K2Ge2O3 [R-3m, no. 166] / r2SCAN+rVV10 / density: 3.58 g/cm³ / energy relative to competing phases: 60 meV/atom / cohesive energy of the solid: 4.28 eV atom⁻¹
ThPdIn [P-62m] / r2SCAN, from the Fermi surface / mean free-carrier plasma frequency ωpl: 2.76 eV
Cs2PbF4 [Aea2, no. 41] / a learned potential, harmonic, on a structure that the potential relaxed and DFT didn't / wavenumber of the lowest-lying q = 0 optical phonon computed with an ML potential (negative for an unstable mode): 29 cm⁻¹ / ω_max(Γ) (MLIP, no LO-TO splitting): 423 cm⁻¹ / lowest phonon frequency at cell-doubling wavevectors from a machine-learning potential (negative if imaginary): 15 cm⁻¹ / frequency of the most unstable phonon mode with a machine-learned interatomic potential (negative, or 0 if all modes are stable): 0 cm⁻¹ / MLIP maximum phonon frequency: 423 cm⁻¹ / mean phonon frequency ⟨ω⟩ (MLIP): 129 cm⁻¹
NaHg [Cmmm, no. 65] / r2SCAN / Ep,mid/Ep,max of the three principal plasma energies: 0.93
Ca2Pd [Pnma, no. 62], wavelength: 633, thickness: 10 / PBEsol / chroma √(a*² + b*²): 19 / integrated solar absorptance A_sol of an optically flat surface: 39 % / light transmittance τv of a layer of thickness 10 nm under daylight illumination: 47 % / hyperbolic window width ΔE: 0.00 eV / difference in %R between polarizations (λ = 633 nm): 7 points
PbAs2O6 [P-31m, no. 162] / r2SCAN / density: 6.57 g/cm³ / energy relative to competing phases: -67 meV/atom / cohesive energy of the solid: 4.24 eV atom⁻¹ [experiment: density 6.42 g/cm³ (288 K, specific gravity 15/15 C, crystalline salt)]
La2Cu2Pb [P4/mbm, no. 127] / r2SCAN / net magnetic moment μ: 0.00 μB/atom
RaSn5 [P6/mmm, no. 191] / r2SCAN / E_form: -0.24 eV atom⁻¹
Mg5Sb2Te2 [P-3m1, no. 164] / rev-vdW-DF2 / volume: 26.4 Å3/atom
ScTlPo2 [R-3m, no. 166] / r2SCAN / computed electronic band gap: 0.18 eV
ZrTiO4 [P2/c] / a symmetry test for piezoelectricity / (e31,f²/ε)_max: 0.0 GPa / hydrostatic piezoelectric coefficient dh: 0.0 pC/N / largest shear piezoelectric strain constant: 0.0 pC/N / largest squared coupling factor of the thickness-shear mode: 0.0 %
BaSbH [P21/m, no. 11] / r2SCAN / density: 4.76 g/cm³ / energy relative to competing phases: 122 meV/atom / cohesive energy of the solid: 3.01 eV atom⁻¹ / density of states at the Fermi level: 0.07 per eV per atom
RbSiH3 [R3m] / r2SCAN / volume: 20.7 Å3/atom
NiHgIn4 [Cmmm, no. 65], wavelength: 633, thickness: 10 / PBEsol, for the best-conducting or the mean polarisation / lowest plasmon excitation energy (polarization-averaged or polarized along the best-conducting direction): 11.41 eV
TbAgPo2 [P212121, no. 19] / HSE06 (remark: 4f levels left out) / computed electronic band gap: 1.06 eV
MnGe3Te4 [R3m, no. 160] / r2SCAN / volume: 26.8 Å3/atom
LuNiGa4 [Cmcm] / PBEsol / density: 8.82 g/cm³ / density of states at the Fermi level: 0.29 per eV per atom
ZnSe6 [C2, no. 5] / r2SCAN+rVV10 / volume: 24.3 Å3/atom
ScZrAl [P63/mmc, no. 194] / r2SCAN / largest local moment: 0.57 Bohr magnetons / saturation magnetization: 0.00 T / unsigned degree of spin polarisation at EF: 0.0 % / energy gain of the FM state over the most stable alternative spin configuration: -31 meV per magnetic atom
SrZn2P2 [P-3m1, no. 164] / r2SCAN / density: 4.55 g/cm³ / energy relative to competing phases: -98 meV/atom / cohesive energy of the solid: 3.14 eV atom⁻¹
Sr2MgTeO6 [R-3] / r2SCAN / volume: 12.4 Å3/atom
CsKTeS2 [Cmc21, no. 36] / r2SCAN+rVV10 / volume: 32.4 Å3/atom
Ba2EuS6 [C2, no. 5] / LDA / TDDFT absorption depth at 30.4 nm: 67.3 nm / TDDFT absorption depth at 58.4 nm: 9.7 nm / reflectivity at 30.4 nm (TDDFT): 0.55 % / reflectivity at 58.4 nm (TDDFT): 10.3 % / α⁻¹(30.4 nm)/α⁻¹(58.4 nm): 7.0
GaI3Cl6 [R-3] / rev-vdW-DF2 / net magnetic moment μ: 0.00 μB/atom
LaAgSn [P63mc, no. 186] / r2SCAN / E_form: -0.72 eV atom⁻¹
Y2Mg2Ru [I4/mmm, no. 139] / r2SCAN+rVV10, from the Fermi surface / mean free-carrier plasma frequency ωpl: 4.51 eV
Li3AuS2 [Ibam], gap: HSE06, wavelength: 589, thickness: 500 / an independent-particle absorption spectrum (r2SCAN+rVV10, shifted to HSE06's gap) (remark: on HSE06's gap) / abs. coeff. (589 nm): 0.00 per μm / theoretical maximum solar cell efficiency for a film 500 nm thick: 2.7 % / 589 nm refractive index: 2.45 / birefringence Δn at 589 nm: 0.058
Li6Zr4S11 [C2/m, no. 12] / r2SCAN / density: 3.15 g/cm³ / energy relative to competing phases: 34 meV/atom / cohesive energy of the solid: 4.79 eV atom⁻¹
BaPd2P2 [I4/mmm, no. 139] / r2SCAN+rVV10 / E_form: -0.84 eV atom⁻¹
AgAlI4 [I41/a, no. 88] / r2SCAN, of the electrons alone, at long wavelengths / birefringence magnitude: 0.080 / refraction index: 2.008
Li4PdPt [P6/mmm, no. 191] / optB86b-vdW / volume: 13.6 Å3/atom
Li8CeO6 [R-3, no. 148] / r2SCAN / density: 3.35 g/cm³ / energy relative to competing phases: 16 meV/atom / cohesive energy of the solid: 4.56 eV atom⁻¹